Simulation summary

1. Ta1 V10 Zr1 in C2/m: HISS computed band gap 0.0 eV
2. Cd6 S3 Se2 Te1 in C2/m: hybrid DFT (HSE06) density of states within about 0.4 eV of the Fermi level 0.069 states/eV per atom
3. Al2 Ga3 N6 Tl1 in P3m1: HISS computed smallest direct gap 1.845 eV, hole mass (harmonic mean over directions) 0.810 m_e
4. L12 FePd3: DFT (r2SCAN) net magnetic moment 1.1 μB/atom; vs lab value: saturation moment per atom 1.09 μB (Cu3Au type, 0 K, ordered state)